Computed values

Compound & Symmetry & System & Method & Remark & Substitutional site energy at a step-edge Cu position [eV] & Site energy of the solute embedded in the lower terrace in place of a top-layer copper atom at the step foot [eV] & Site energy of the solute adsorbed at the step, with a bulk reservoir for the extra copper atom [eV] & Site energy as a terrace adatom (extra Cu atom referenced to the bulk) [eV] \\
\hline
cubic Cu & Fm-3m, no. 225 & Sb impurity on the (100) surface, one Sb solute per 7.6 Å of ledge, unreconstructed vicinal (9 -1 1) face with ledges along [011] and terraces 11.4 Å across, energy zero taken as Sb embedded mid-terrace in the top layer, replacing one Cu & GGA-PBEsol & not checked against measurements & -0.21 & 0.57 & 0.01 & 0.32 \\